Simulation summary

When orthorhombic NaLi5S6 (sodium lithium sulfide) (No. 38) is calculated with DFT (PBEsol), the avg. distance from Li to its 6 NNs is 2.627 Å.

We ran DFT (PBEsol) on monoclinic Na5LiCl4Br2 (No. 5) and found that its avg. distance from Li to its 6 NNs is 2.720 Å and its avg. distance from Na to its 6 NNs is 2.843 Å.